Relaxed structures from a DFT study of these cases:
- a Si dangling bond (backed by three Si) with P in place of the Si near the interface of Al2O3 on Si(001)
- a Si dangling bond (backed by three Si) near the interface of Al2O3 on Si(001)

They can include metastable forms and reference structures, such as a clean host or a free molecule. Learned potentials proposed many of the starting structures, and made any amorphous part.

A periodic cell (Al54H3O93PSi103, charge -2), relaxed in r2SCAN:
254
Lattice="10.8885 0 0 0 10.8885 0 0.0498 0.3116 31.9149" pbc="T T T"
O 1.455 4.247 0.024
O 4.028 7.102 0.098
Si 0.242 5.299 0.532
Si 5.13 5.96 0.543
Si 6.071 10.367 0.545
Si 8.369 2.583 0.567
P 7.781 8.739 0.565
Si 10.661 0.414 0.698
Si 2.561 3.199 0.716
Si 3.044 8.259 0.733
Si 1.374 6.97 1.817
Si 6.812 7.081 1.85
Si 6.888 1.326 1.863
Si 9.562 4.181 1.882
Si 9.389 9.689 1.9
Si 1.409 1.548 1.97
Si 4.114 4.367 1.995
Si 4.325 9.666 2.024
Si 8.2 5.636 3.145
Si 2.845 0.166 3.232
Si 5.509 2.84 3.152
Si 10.882 8.319 3.159
Si 10.884 2.867 3.334
Si 2.704 5.674 3.325
Si 8.204 0.157 3.399
Si 5.531 8.277 3.425
Si 6.853 4.242 4.532
Si 1.398 9.684 4.539
Si 4.152 1.545 4.612
Si 9.552 6.966 4.58
Si 9.568 1.523 4.719
Si 1.378 4.258 4.657
Si 4.09 6.963 4.71
Si 6.873 9.659 4.748
Si 0.078 0.138 5.97
Si 5.477 0.179 6.007
Si 2.77 2.882 5.969
Si 8.185 2.92 5.981
Si 0.015 5.627 5.981
Si 5.489 5.564 5.954
Si 8.248 8.289 6.028
Si 2.725 8.353 5.983
Si 1.417 1.508 7.343
Si 4.131 4.232 7.333
Si 6.845 6.926 7.345
Si 9.612 9.679 7.349
Si 6.845 1.542 7.363
Si 9.555 4.262 7.353
Si 1.389 6.98 7.353
Si 4.098 9.697 7.353
Si 2.753 0.155 8.717
Si 8.237 0.165 8.679
Si 0.034 2.87 8.68
Si 5.473 2.892 8.703
Si 2.776 5.604 8.672
Si 8.207 5.605 8.719
Si 0.054 8.336 8.717
Si 5.478 8.312 8.675
Si 4.121 1.518 10.048
Si 1.406 4.239 10.029
Si 6.87 9.675 10.027
Si 9.575 1.515 10.087
Si 6.848 4.238 10.07
Si 4.135 6.946 10.064
Si 9.564 6.997 10.059
Si 1.395 9.688 10.101
Si 5.532 0.182 11.351
Si 2.74 2.854 11.378
Si 8.177 2.862 11.427
Si 0.049 5.626 11.357
Si 5.537 5.623 11.43
Si 2.762 8.296 11.408
Si 8.208 8.332 11.428
Si 0.034 0.157 11.47
Si 4.162 4.184 12.683
Si 9.539 4.302 12.694
Si 4.192 9.686 12.658
Si 1.407 1.531 12.815
Si 6.836 1.487 12.831
Si 1.383 6.94 12.777
Si 6.908 6.972 12.849
Si 9.522 9.693 12.847
Si 10.844 2.955 14.032
Si 2.822 5.526 13.984
Si 2.865 10.994 14.03
Si 5.453 2.862 14.146
Si 10.882 8.283 14.147
Si 5.531 8.423 14.082
Si 8.277 5.582 14.207
Si 8.153 0.163 14.268
Si 4.154 6.972 15.246
Si 1.446 4.197 15.345
Si 1.454 9.671 15.348
Si 4.102 1.472 15.538
Si 9.505 1.675 15.512
Si 6.834 4.198 15.517
Si 9.601 6.949 15.674
Si 6.769 9.684 15.701
Si 0.481 0.613 16.378
Si 2.16 2.288 16.526
Si 5.697 5.908 16.623
Si 2.678 8.134 16.596
Si 0.528 5.815 16.731
Si 7.959 2.735 17.018
Si 7.969 8.098 17.014
Si 5.598 0.432 17.058
O 1.583 7.02 17.187
O 6.846 6.905 17.32
O 6.969 1.388 17.508
H 4.899 5.364 17.743
H 0.175 0.326 17.817
O 3.59 8.726 17.789
O 2.193 2.369 18.207
O 0.433 5.048 18.193
O 8.507 8.748 18.4
O 8.28 3.341 18.468
O 5.206 0.374 18.721
Al 1.614 0.856 19.227
Al 1.08 3.626 19.203
O 1.508 10.028 19.295
Al 7.023 0.892 19.376
Al 3.723 8.28 19.442
O 8.787 0.61 19.597
O 2.52 4.675 19.572
O 5.423 7.62 19.613
O 0.356 2.057 19.678
Al 1.168 6.05 19.709
O 5.449 4.686 19.828
O 7.932 5.614 19.854
Al 8.65 9.641 19.921
Al 6.27 6.163 20.005
O 2.254 7.474 20.011
Al 7.623 3.776 20.12
O 10.697 7.208 20.085
O 6.585 2.285 20.317
Al 0.862 8.778 20.349
O 6.914 10.177 20.331
Al 4.442 0.218 20.389
O 2.895 1.06 20.477
Al 9.84 1.605 20.611
Al 3.92 4.423 20.554
O 0.305 4.677 20.564
Al 9.127 6.637 20.687
O 4.282 9.412 20.694
O 10.171 9.624 20.809
Al 6.02 8.727 20.96
O 8.083 8.107 21.085
O 9.075 3.138 21.152
O 4.141 3.035 21.625
O 6.126 6.595 21.779
O 5.218 0.731 21.922
O 10.608 0.933 22.043
Al 2.822 1.892 22.037
O 3.421 5.489 21.992
Al 5.857 2.494 22.056
O 6.935 4.047 22.057
Al 10.441 4.437 22.119
O 1.383 9.206 22.114
O 9.095 5.697 22.224
O 1.535 3.1 22.375
Al 10.651 10.035 22.512
Al 4.667 6.457 22.738
O 6.214 9.131 22.735
O 7.374 1.661 22.904
Al 8.216 8.437 22.881
Al 6.669 10.926 22.897
Al 8.333 3.114 22.958
Al 2.186 4.634 22.959
O 0.731 5.595 23.05
Al 7.231 5.572 23.084
O 10.004 8.297 23.182
O 2.187 0.883 23.324
O 3.99 7.951 23.259
O 8.35 10.207 23.261
O 10.079 3.176 23.433
Al 2.435 8.756 23.404
Al 0.443 1.822 23.491
Al 10.912 6.978 23.94
O 5.306 2.724 23.978
O 5.493 5.568 23.987
O 7.661 7.146 23.956
O 10.762 10.808 24.246
O 7.962 4.345 24.302
Al 4.99 9.169 24.272
O 3.003 4.12 24.418
O 5.736 10.822 24.497
O 1.474 7.828 24.572
Al 4.761 4.201 24.707
O 3.206 9.745 24.724
Al 9.144 10.475 24.841
Al 2.144 0.439 25.081
Al 5.082 1.416 25.097
O 1.051 2.06 25.285
O 10.264 6.145 25.354
Al 8.881 5.051 25.589
Al 7.41 7.672 25.645
O 5.72 8.287 25.648
O 3.449 1.564 25.702
O 8.568 9.038 25.709
Al 2.331 3.158 25.854
O 8.558 0.602 26.188
Al 2.014 8.434 26.192
O 7.73 6.089 26.442
O 1.446 10.217 26.442
O 4.499 4.329 26.488
O 1.865 4.907 26.537
O 5.875 1.997 26.582
O 9.88 4.209 26.809
O 3.482 7.43 26.764
Al 0.296 5.731 26.911
Al 3.401 5.693 27.072
Al 7.363 1.36 27.192
O 0.814 7.509 27.173
Al 5.199 8.106 27.424
Al 8.241 9.743 27.375
Al 4.735 2.854 27.701
O 7.261 8.278 27.681
O 2.754 2.883 27.756
Al 0.426 10.851 27.762
Al 9.685 2.969 28.001
O 9.951 9.711 27.962
O 7.969 2.646 28.18
Al 7.628 6.579 28.171
O 7.072 10.878 28.234
O 10.621 1.507 28.34
O 5.661 6.531 28.258
O 4.708 9.423 28.391
O 9.457 6.871 28.514
Al 10.661 8.119 28.479
O 0.533 5.21 28.676
O 4.452 1.341 28.818
Al 1.919 4.182 28.916
O 3.327 5.272 28.856
O 1.812 10.933 28.947
Al 2.718 1.531 28.98
O 5.611 3.778 28.967
Al 5.483 10.732 29.169
O 7.973 5.219 29.291
Al 5.013 5.405 29.435
Al 7.295 3.634 29.544
Al 9.828 5.402 29.622
O 9.915 3.51 29.683
O 1.644 2.675 29.909
O 0.606 8.568 29.865
Al 10.843 2.064 30.212
Al 1.406 9.936 30.397
O 5.77 10.854 30.884
O 0.376 0.408 31.038
O 5.548 5.583 31.042
O 7.542 3.159 31.161
O 10.316 6.017 31.156
H 3.426 2.885 31.546
O 2.635 9.627 31.511
O 9.785 1.986 31.877

A periodic cell (Al54H3O93PSi103, charge -1, net moment 1 μB), relaxed in r2SCAN:
254
Lattice="10.8885 0 0 0 10.8885 0 0.0498 0.3116 31.9149" pbc="T T T"
O 1.453 4.245 0.028
O 4.026 7.103 0.094
Si 0.24 5.298 0.522
Si 5.13 5.962 0.531
Si 6.067 10.369 0.535
Si 8.37 2.584 0.554
P 7.779 8.739 0.554
Si 10.66 0.414 0.681
Si 2.562 3.195 0.701
Si 3.04 8.261 0.722
Si 1.372 6.97 1.806
Si 6.814 7.082 1.839
Si 6.885 1.329 1.851
Si 9.561 4.181 1.872
Si 9.387 9.687 1.887
Si 1.411 1.544 1.957
Si 4.114 4.364 1.98
Si 4.321 9.666 2.014
Si 5.509 2.841 3.145
Si 8.199 5.633 3.138
Si 2.843 0.164 3.227
Si 10.882 8.321 3.151
Si 10.887 2.866 3.324
Si 2.703 5.671 3.313
Si 8.2 0.155 3.387
Si 5.529 8.278 3.414
Si 6.851 4.241 4.525
Si 1.397 9.684 4.532
Si 4.15 1.546 4.602
Si 1.378 4.257 4.646
Si 9.55 6.967 4.57
Si 9.566 1.522 4.705
Si 4.089 6.962 4.696
Si 6.87 9.658 4.736
Si 0.073 0.137 5.966
Si 5.477 0.176 6.002
Si 2.766 2.884 5.966
Si 8.184 2.919 5.976
Si 0.015 5.624 5.974
Si 5.487 5.565 5.951
Si 8.243 8.291 6.023
Si 2.724 8.351 5.978
Si 1.414 1.508 7.337
Si 4.129 4.232 7.329
Si 9.553 4.261 7.347
Si 6.842 6.927 7.34
Si 1.388 6.978 7.347
Si 4.096 9.695 7.346
Si 9.609 9.678 7.345
Si 6.844 1.541 7.356
Si 2.75 0.153 8.714
Si 8.234 0.162 8.68
Si 0.031 2.871 8.68
Si 5.473 2.893 8.701
Si 2.774 5.603 8.674
Si 8.204 5.602 8.716
Si 0.052 8.335 8.715
Si 5.475 8.313 8.677
Si 4.119 1.518 10.043
Si 1.402 4.239 10.027
Si 6.866 9.675 10.028
Si 9.572 1.514 10.085
Si 6.846 4.237 10.069
Si 4.133 6.947 10.064
Si 9.562 6.993 10.056
Si 1.393 9.685 10.098
Si 5.525 0.182 11.355
Si 2.739 2.855 11.379
Si 8.175 2.862 11.431
Si 0.044 5.622 11.36
Si 5.534 5.62 11.434
Si 2.76 8.297 11.412
Si 8.206 8.331 11.429
Si 0.029 0.151 11.47
Si 4.159 4.182 12.685
Si 9.538 4.299 12.699
Si 4.187 9.688 12.663
Si 1.404 1.528 12.81
Si 6.832 1.486 12.832
Si 1.379 6.939 12.778
Si 6.904 6.971 12.849
Si 9.518 9.689 12.847
Si 10.841 2.95 14.043
Si 2.82 5.524 13.993
Si 2.858 10.993 14.042
Si 5.528 8.424 14.09
Si 5.449 2.863 14.153
Si 8.273 5.578 14.216
Si 10.876 8.28 14.155
Si 8.149 0.156 14.271
Si 4.149 6.973 15.251
Si 1.442 4.195 15.353
Si 1.443 9.674 15.356
Si 4.1 1.472 15.547
Si 9.5 1.667 15.516
Si 6.828 4.197 15.525
Si 9.598 6.946 15.68
Si 6.766 9.682 15.709
Si 0.468 0.61 16.396
Si 2.159 2.286 16.548
Si 5.688 5.906 16.633
Si 2.673 8.137 16.606
Si 0.522 5.81 16.746
Si 7.954 2.732 17.03
Si 7.969 8.098 17.023
Si 5.593 0.43 17.077
O 1.577 7.018 17.176
O 6.846 6.902 17.306
O 6.965 1.385 17.51
H 0.163 0.324 17.831
H 4.891 5.363 17.752
O 3.593 8.724 17.791
O 2.195 2.361 18.221
O 0.434 5.042 18.2
O 8.51 8.749 18.401
O 8.281 3.345 18.471
O 5.198 0.372 18.728
Al 1.077 3.625 19.226
Al 1.616 0.853 19.257
O 1.509 10.027 19.287
Al 7.024 0.889 19.392
Al 3.733 8.275 19.446
O 8.787 0.61 19.599
O 2.519 4.672 19.578
O 5.434 7.621 19.6
O 0.353 2.054 19.681
Al 1.171 6.049 19.728
O 5.444 4.691 19.826
O 7.933 5.617 19.855
Al 8.651 9.639 19.928
Al 6.27 6.162 20.013
O 2.258 7.473 20.005
Al 7.626 3.778 20.132
O 10.7 7.207 20.087
O 6.585 2.289 20.318
O 6.912 10.171 20.327
Al 4.444 0.209 20.407
Al 0.865 8.779 20.351
O 2.898 1.054 20.493
Al 9.838 1.604 20.62
Al 3.92 4.424 20.562
O 0.302 4.676 20.571
Al 9.13 6.637 20.693
O 4.286 9.403 20.701
O 10.176 9.627 20.806
Al 6.028 8.715 20.969
O 8.088 8.109 21.087
O 9.075 3.137 21.156
O 4.144 3.035 21.627
O 6.121 6.612 21.777
O 5.225 0.73 21.928
O 10.614 0.932 22.045
Al 2.826 1.897 22.049
O 3.421 5.492 21.995
Al 5.859 2.496 22.062
O 6.937 4.053 22.055
Al 10.445 4.439 22.131
O 1.387 9.207 22.112
O 9.096 5.695 22.227
O 1.538 3.106 22.378
Al 10.654 10.035 22.515
Al 4.666 6.461 22.742
O 6.223 9.134 22.739
O 7.377 1.664 22.905
Al 8.219 8.441 22.887
Al 6.675 10.927 22.905
Al 8.336 3.116 22.963
Al 2.188 4.638 22.967
O 0.733 5.599 23.052
Al 7.234 5.574 23.09
O 10.008 8.299 23.18
O 2.187 0.885 23.328
O 3.994 7.956 23.261
O 8.359 10.212 23.26
O 10.081 3.174 23.438
Al 2.439 8.761 23.406
Al 0.443 1.817 23.499
Al 10.916 6.984 23.944
O 5.307 2.726 23.976
O 5.498 5.568 23.984
O 7.665 7.147 23.957
O 10.767 10.81 24.247
O 7.964 4.346 24.304
Al 4.993 9.172 24.275
O 3.006 4.126 24.423
O 5.744 10.823 24.502
O 1.478 7.832 24.572
Al 4.766 4.203 24.709
O 3.212 9.75 24.723
Al 9.15 10.478 24.843
Al 2.15 0.438 25.083
Al 5.085 1.417 25.096
O 1.052 2.059 25.29
O 10.267 6.148 25.355
Al 8.883 5.055 25.59
Al 7.413 7.675 25.647
O 5.723 8.288 25.648
O 3.453 1.566 25.7
O 8.572 9.039 25.708
Al 2.334 3.155 25.854
O 8.567 0.604 26.19
Al 2.017 8.434 26.195
O 7.732 6.09 26.442
O 1.45 10.217 26.439
O 4.506 4.332 26.488
O 5.879 1.999 26.58
O 1.867 4.901 26.552
O 9.883 4.213 26.808
O 3.485 7.432 26.761
Al 0.296 5.734 26.913
Al 3.408 5.696 27.069
Al 7.365 1.36 27.188
O 0.817 7.51 27.176
Al 5.2 8.108 27.422
Al 8.246 9.744 27.374
O 2.761 2.88 27.75
Al 4.739 2.855 27.698
O 7.263 8.28 27.681
Al 0.427 10.855 27.752
Al 9.684 2.971 27.994
O 9.956 9.713 27.964
O 7.97 2.647 28.176
Al 7.63 6.582 28.169
O 7.074 10.879 28.232
O 10.625 1.512 28.335
O 5.664 6.533 28.256
O 4.706 9.422 28.391
O 9.457 6.874 28.514
Al 10.663 8.12 28.482
O 0.531 5.213 28.679
O 4.455 1.341 28.816
Al 1.921 4.184 28.887
O 3.33 5.273 28.852
O 1.811 10.934 28.942
Al 2.722 1.531 28.973
O 5.613 3.777 28.966
Al 5.485 10.733 29.159
O 7.973 5.221 29.291
Al 5.016 5.403 29.427
Al 7.298 3.634 29.536
Al 9.826 5.403 29.616
O 9.911 3.509 29.681
O 1.648 2.68 29.9
O 0.604 8.562 29.875
Al 10.849 2.067 30.193
Al 1.406 9.936 30.386
O 5.768 10.853 30.878
O 0.375 0.41 31.028
O 5.55 5.583 31.036
O 7.536 3.158 31.157
O 10.307 6.016 31.157
H 3.428 2.88 31.536
O 2.63 9.636 31.512
O 9.785 1.987 31.877

A periodic cell (Al54H3O93PSi103), relaxed in r2SCAN:
254
Lattice="10.8885 0 0 0 10.8885 0 0.0498 0.3116 31.9149" pbc="T T T"
O 1.454 4.245 0.025
O 4.023 7.102 0.09
Si 8.369 2.582 0.543
Si 0.239 5.296 0.512
Si 5.128 5.962 0.518
P 7.777 8.736 0.541
Si 6.066 10.368 0.524
Si 10.657 0.41 0.667
Si 2.563 3.19 0.685
Si 3.037 8.262 0.71
Si 6.882 1.329 1.84
Si 1.371 6.969 1.793
Si 6.814 7.08 1.824
Si 1.411 1.539 1.94
Si 9.56 4.177 1.861
Si 9.385 9.682 1.872
Si 4.114 4.36 1.966
Si 4.32 9.665 2.002
Si 5.507 2.839 3.132
Si 8.198 5.629 3.125
Si 10.88 8.319 3.138
Si 2.841 0.161 3.214
Si 10.888 2.861 3.31
Si 2.702 5.667 3.298
Si 8.198 0.152 3.372
Si 5.529 8.275 3.4
Si 6.848 4.238 4.51
Si 1.394 9.682 4.518
Si 4.148 1.544 4.587
Si 1.377 4.253 4.63
Si 9.549 6.964 4.556
Si 9.565 1.518 4.686
Si 4.088 6.959 4.678
Si 6.869 9.655 4.72
Si 5.484 5.563 5.94
Si 0.069 0.134 5.956
Si 5.476 0.172 5.991
Si 2.764 2.883 5.956
Si 8.184 2.915 5.964
Si 0.015 5.619 5.963
Si 2.723 8.347 5.966
Si 8.24 8.29 6.012
Si 1.41 1.505 7.326
Si 6.844 1.538 7.343
Si 4.128 4.23 7.319
Si 9.552 4.256 7.334
Si 6.839 6.925 7.33
Si 1.387 6.974 7.334
Si 4.095 9.691 7.334
Si 9.605 9.675 7.335
Si 2.748 0.148 8.708
Si 8.23 0.157 8.678
Si 0.027 2.868 8.677
Si 5.472 2.89 8.697
Si 2.772 5.599 8.671
Si 8.201 5.596 8.712
Si 0.049 8.331 8.71
Si 5.472 8.311 8.675
Si 4.117 1.515 10.035
Si 1.398 4.236 10.022
Si 6.86 9.674 10.026
Si 9.567 1.51 10.081
Si 6.844 4.233 10.067
Si 4.13 6.944 10.061
Si 9.561 6.987 10.05
Si 1.391 9.68 10.092
Si 5.518 0.18 11.361
Si 2.739 2.854 11.381
Si 8.173 2.859 11.439
Si 0.039 5.617 11.367
Si 5.53 5.615 11.439
Si 2.757 8.296 11.419
Si 8.203 8.327 11.432
Si 0.023 0.143 11.473
Si 4.156 4.179 12.692
Si 9.536 4.292 12.709
Si 4.18 9.688 12.672
Si 1.4 1.522 12.806
Si 6.827 1.483 12.837
Si 1.376 6.934 12.782
Si 6.899 6.969 12.852
Si 9.515 9.683 12.851
Si 2.817 5.52 14.009
Si 10.839 2.942 14.059
Si 5.524 8.422 14.104
Si 2.85 10.992 14.06
Si 5.444 2.861 14.166
Si 8.267 5.572 14.229
Si 10.871 8.276 14.169
Si 8.145 0.147 14.28
Si 4.144 6.973 15.262
Si 1.439 4.191 15.368
Si 1.431 9.675 15.371
Si 9.494 1.659 15.525
Si 6.821 4.194 15.539
Si 4.096 1.47 15.562
Si 9.593 6.94 15.69
Si 6.761 9.679 15.723
Si 0.455 0.605 16.42
Si 2.156 2.282 16.575
Si 5.679 5.902 16.649
Si 2.669 8.139 16.62
Si 0.516 5.804 16.763
Si 7.949 2.727 17.047
Si 7.967 8.095 17.034
Si 5.586 0.428 17.1
O 1.569 7.018 17.167
O 6.845 6.899 17.297
O 6.961 1.381 17.515
H 0.143 0.315 17.848
H 4.881 5.359 17.766
O 3.597 8.719 17.796
O 2.2 2.352 18.238
O 0.434 5.034 18.209
O 8.515 8.748 18.402
O 8.284 3.348 18.477
O 5.189 0.371 18.738
Al 1.618 0.85 19.288
Al 1.07 3.624 19.251
O 1.508 10.025 19.279
Al 7.025 0.883 19.413
Al 3.744 8.265 19.455
O 8.786 0.608 19.604
O 2.513 4.667 19.591
O 5.446 7.618 19.594
O 0.348 2.049 19.685
O 5.435 4.694 19.826
Al 1.174 6.046 19.753
O 7.933 5.615 19.861
Al 8.652 9.634 19.938
Al 6.27 6.157 20.028
O 2.261 7.471 20.003
Al 7.632 3.777 20.149
O 10.703 7.205 20.094
O 6.585 2.291 20.321
O 6.911 10.162 20.322
Al 4.442 0.2 20.427
Al 0.869 8.779 20.356
O 2.897 1.046 20.514
Al 9.836 1.598 20.632
Al 3.918 4.423 20.573
O 0.292 4.676 20.579
Al 9.133 6.631 20.705
O 4.291 9.392 20.71
O 10.181 9.628 20.806
Al 6.035 8.704 20.979
O 8.092 8.107 21.091
O 9.077 3.132 21.163
O 4.146 3.032 21.632
O 6.117 6.62 21.782
O 5.235 0.726 21.934
O 10.622 0.929 22.047
O 3.421 5.493 22.001
Al 2.823 1.904 22.064
Al 5.86 2.495 22.072
O 6.938 4.054 22.056
Al 10.451 4.434 22.148
O 1.392 9.209 22.112
O 9.097 5.689 22.235
O 1.536 3.113 22.379
Al 10.656 10.032 22.52
O 6.232 9.134 22.745
Al 4.666 6.462 22.752
O 7.38 1.665 22.909
Al 8.221 8.442 22.894
Al 6.682 10.927 22.917
Al 8.338 3.115 22.973
Al 2.189 4.641 22.978
O 0.735 5.602 23.057
Al 7.236 5.572 23.101
O 10.011 8.299 23.18
O 2.187 0.889 23.337
O 3.997 7.958 23.265
O 8.367 10.214 23.26
O 10.082 3.168 23.448
Al 2.443 8.765 23.41
Al 0.44 1.806 23.515
O 5.309 2.724 23.976
O 5.501 5.565 23.986
Al 10.919 6.987 23.95
O 7.668 7.145 23.961
O 10.768 10.814 24.25
O 7.964 4.343 24.31
Al 4.996 9.173 24.281
O 3.009 4.123 24.429
O 5.752 10.822 24.509
O 1.481 7.836 24.575
Al 4.77 4.2 24.714
O 3.219 9.755 24.722
Al 9.152 10.478 24.846
Al 2.16 0.438 25.09
Al 5.09 1.416 25.099
O 1.054 2.055 25.301
O 10.268 6.15 25.358
Al 8.885 5.057 25.593
O 3.459 1.567 25.705
Al 7.414 7.674 25.652
O 5.725 8.286 25.651
O 8.573 9.04 25.709
Al 2.335 3.154 25.858
O 8.574 0.605 26.194
Al 2.018 8.431 26.2
O 7.732 6.089 26.444
O 1.453 10.214 26.438
O 4.508 4.332 26.492
O 5.884 2 26.58
O 1.867 4.9 26.557
O 9.885 4.216 26.81
O 3.486 7.431 26.761
Al 0.297 5.735 26.916
Al 3.409 5.696 27.07
Al 7.368 1.358 27.187
O 0.819 7.509 27.182
Al 5.2 8.106 27.422
Al 8.249 9.742 27.377
O 2.761 2.878 27.75
Al 4.741 2.852 27.695
O 7.265 8.28 27.683
Al 0.425 10.855 27.742
Al 9.685 2.97 27.99
O 9.959 9.712 27.968
O 7.972 2.645 28.175
Al 7.629 6.581 28.17
O 7.075 10.878 28.231
O 10.628 1.513 28.331
O 5.666 6.533 28.257
O 4.703 9.418 28.393
O 9.457 6.873 28.516
Al 10.664 8.118 28.486
O 0.531 5.212 28.683
O 4.455 1.339 28.813
Al 1.923 4.182 28.88
O 3.331 5.272 28.853
O 1.809 10.932 28.937
Al 2.722 1.527 28.967
O 5.613 3.772 28.966
Al 5.484 10.732 29.149
O 7.972 5.219 29.293
Al 5.017 5.399 29.419
Al 7.298 3.632 29.529
Al 9.824 5.4 29.611
O 9.91 3.505 29.681
O 1.652 2.678 29.901
O 0.601 8.552 29.887
Al 10.853 2.063 30.176
Al 1.405 9.932 30.375
O 5.766 10.853 30.873
O 0.371 0.407 31.02
O 5.55 5.579 31.032
O 7.53 3.156 31.155
O 10.297 6.013 31.157
H 3.435 2.876 31.526
O 2.625 9.644 31.512
O 9.781 1.983 31.876
